DFT results

compound  space group  system  functional  remark  result
W2S3Se  Pm  sheet, 2 layers  PBE+D3(BJ)  -  mean distance to the closest neighbouring atom 2.429 angstrom; geometric thickness (center to center of the outermost atoms) 9.473 angstrom; mean spacing of neighbouring layers 6.164 angstrom
(110)-oriented TiNbSi4 surface  F222  t_film = 6.2 Å  DFT (PBEsol)  -  mean distance to the closest neighbouring atom 2.439 angstrom; slab thickness d between the centres of the outermost atoms 5.554 angstrom; shortest interatomic distance d_min 2.368 angstrom
CoMnP2  Pmn21  (010) surface, 15.3 Å film  DFT (PBEsol)  doubtful  mean distance to the closest neighbouring atom 2.211 angstrom; slab thickness d between the centres of the outermost atoms 14.48 angstrom; shortest interatomic distance d_min 2.188 angstrom
(001)-oriented Ta2Nb2Mo2C3 surface  C2/m  t_film = 20.9 Å  DFT (PBEsol)  -  mean distance to the closest neighbouring atom 2.134 angstrom; slab thickness d between the centres of the outermost atoms 18.82 angstrom; shortest interatomic distance d_min 2.115 angstrom
(010)-oriented Ga3AsSb2 surface  Imm2  t_film = 12.7 Å  r2SCAN meta-GGA  -  mean distance to the closest neighbouring atom 2.520 angstrom; slab thickness d between the centres of the outermost atoms 11.07 angstrom; shortest interatomic distance d_min 2.428 angstrom
MoSTe  R3m  ultrathin sheet, 1-layer-thick film  PBE+D3(BJ)  -  mean distance to the closest neighbouring atom 2.517 angstrom; geometric thickness (center to center of the outermost atoms) 3.389 angstrom; length of lattice vector a 3.321 angstrom
stishovite (SiO2)  P42/mnm  (101) surface, 4.5 Å film  DFT (PBEsol)  -  mean distance to the closest neighbouring atom 1.615 angstrom; slab thickness d between the centres of the outermost atoms 3.796 angstrom; shortest interatomic distance d_min 1.612 angstrom
SiSSe  P3m1  sheet, 4 layers  PBE+D3(BJ)  -  mean distance to the closest neighbouring atom 2.374 angstrom; geometric thickness (center to center of the outermost atoms) 20.44 angstrom; mean spacing of neighbouring layers 5.893 angstrom
(0001)-oriented B6P surface  R-3m  t_film = 7.9 Å  DFT (PBE)  -  mean distance to the closest neighbouring atom 1.730 angstrom; slab thickness d between the centres of the outermost atoms 6.409 angstrom; shortest interatomic distance d_min 1.591 angstrom
(001)-oriented rock-salt CdO surface  -  t_film = 16.5 Å  DFT (PBEsol)  -  mean distance to the closest neighbouring atom 2.339 angstrom; slab thickness d between the centres of the outermost atoms 14.07 angstrom; shortest interatomic distance d_min 2.328 angstrom
(10-11)-oriented ilmenite-type LiNbO3 surface  -  t_film = 8.7 Å  DFT (PBE)  -  mean distance to the closest neighbouring atom 1.889 angstrom; slab thickness d between the centres of the outermost atoms 8.033 angstrom; shortest interatomic distance d_min 1.768 angstrom
ThTl3  Pm-3m  (111) surface, 11.0 Å film  r2SCAN meta-GGA  -  mean distance to the closest neighbouring atom 3.285 angstrom; slab thickness d between the centres of the outermost atoms 8.717 angstrom; shortest interatomic distance d_min 3.239 angstrom
(100)-oriented orthorhombic Ni2Si surface  -  t_film = 7.4 Å  DFT (PBEsol)  -  mean distance to the closest neighbouring atom 2.287 angstrom; slab thickness d between the centres of the outermost atoms 6.517 angstrom; shortest interatomic distance d_min 2.246 angstrom
(110)-oriented zinc-blende CdTe surface  -  t_film = 9.1 Å  DFT-LDA  -  mean distance to the closest neighbouring atom 2.741 angstrom; slab thickness d between the centres of the outermost atoms 7.313 angstrom; shortest interatomic distance d_min 2.735 angstrom
(0001)-oriented hcp Ag surface  P63/mmc  t_film = 11.8 Å  r2SCAN meta-GGA  -  mean distance to the closest neighbouring atom 2.900 angstrom; slab thickness d between the centres of the outermost atoms 9.466 angstrom; shortest interatomic distance d_min 2.897 angstrom
wurtzite BeO  P63mc  (10-10) surface, 4.7 Å film  DFT (PBEsol)  -  mean distance to the closest neighbouring atom 1.517 angstrom; slab thickness d between the centres of the outermost atoms 3.459 angstrom; shortest interatomic distance d_min 1.513 angstrom
(110)-oriented rock-salt HfN surface  -  t_film = 8.0 Å  DFT (PBE)  -  mean distance to the closest neighbouring atom 2.180 angstrom; slab thickness d between the centres of the outermost atoms 6.248 angstrom; shortest interatomic distance d_min 2.136 angstrom
Mn2Sb  P4/nmm  (100) surface, 3.9 Å film  DFT (PBEsol)  not the ground state  mean distance to the closest neighbouring atom 2.631 angstrom; slab thickness d between the centres of the outermost atoms 2.890 angstrom; shortest interatomic distance d_min 2.613 angstrom
(010)-oriented W3Ge2Si4 surface  C2/m  t_film = 9.2 Å  DFT (PBEsol)  -  mean distance to the closest neighbouring atom 2.545 angstrom; slab thickness d between the centres of the outermost atoms 7.429 angstrom; shortest interatomic distance d_min 2.476 angstrom
ordered BiBr1.5I1.5  Cm  ultrathin sheet, 2L  PBE+D3(BJ)  -  mean distance to the closest neighbouring atom 2.960 angstrom; geometric thickness (center to center of the outermost atoms) 10.55 angstrom; mean spacing of neighbouring layers 6.797 angstrom
GaSb  -  (11-20) film, about 8 Å thick, with P for the outermost Sb  DFT-LDA  -  mean distance to the closest neighbouring atom 2.390 angstrom; geometric thickness (center to center of the outermost atoms) 5.981 angstrom; shortest interatomic distance between a substituted site and the remainder of the film 2.302 angstrom
InGaZnO4  R3m  (11-20) surface, 6.6 Å film  r2SCAN meta-GGA  -  mean distance to the closest neighbouring atom 1.932 angstrom; slab thickness d between the centres of the outermost atoms 5.197 angstrom; shortest interatomic distance d_min 1.842 angstrom
(11-20)-oriented O3-NaTiO2 surface  -  t_film = 4.5 Å  DFT (PBE)  -  mean distance to the closest neighbouring atom 2.055 angstrom; slab thickness d between the centres of the outermost atoms 3.410 angstrom; shortest interatomic distance d_min 1.912 angstrom
(001)-oriented NaTl surface  Fd-3m  t_film = 9.6 Å  DFT (PBE)  -  mean distance to the closest neighbouring atom 3.329 angstrom; slab thickness d between the centres of the outermost atoms 8.183 angstrom; shortest interatomic distance d_min 3.281 angstrom
(111)-oriented beta1-Ni3Si surface  -  t_film = 4.0 Å  DFT (PBE)  -  mean distance to the closest neighbouring atom 2.417 angstrom; slab thickness d between the centres of the outermost atoms 1.989 angstrom; shortest interatomic distance d_min 2.417 angstrom
(100)-oriented CaGa3Si surface  I4mm  t_film = 6.8 Å  DFT (PBE)  -  mean distance to the closest neighbouring atom 2.691 angstrom; slab thickness d between the centres of the outermost atoms 4.771 angstrom; shortest interatomic distance d_min 2.495 angstrom
Cr2O5  Pmmn  ultrathin sheet, 2L  rev-vdW-DF2  doubtful  mean distance to the closest neighbouring atom 1.682 angstrom; geometric thickness (center to center of the outermost atoms) 9.012 angstrom; mean spacing of neighbouring layers 4.687 angstrom
PbCdSe2  Pmn21  (100) surface, 4.0 Å film  DFT (PBEsol)  -  mean distance to the closest neighbouring atom 2.726 angstrom; slab thickness d between the centres of the outermost atoms 1.913 angstrom; shortest interatomic distance d_min 2.702 angstrom
(100)-oriented CoAg2Cu surface  Ama2  t_film = 6.5 Å  DFT (PBEsol)  -  mean distance to the closest neighbouring atom 2.517 angstrom; slab thickness d between the centres of the outermost atoms 4.678 angstrom; shortest interatomic distance d_min 2.240 angstrom
In2AlAs3  Cc  (010) surface, 12.8 Å film  DFT (PBE)  -  mean distance to the closest neighbouring atom 2.536 angstrom; slab thickness d between the centres of the outermost atoms 11.34 angstrom; shortest interatomic distance d_min 2.444 angstrom
(10-10)-oriented ordered Hf0.5Zr0.5C surface  R-3m  t_film = 3.8 Å  DFT (PBEsol)  -  mean distance to the closest neighbouring atom 2.161 angstrom; slab thickness d between the centres of the outermost atoms 2.322 angstrom; shortest interatomic distance d_min 2.131 angstrom
(010)-oriented PtNiGe2 surface  Pmc21  t_film = 17.8 Å  DFT-LDA  -  mean distance to the closest neighbouring atom 2.368 angstrom; slab thickness d between the centres of the outermost atoms 16.30 angstrom; shortest interatomic distance d_min 2.337 angstrom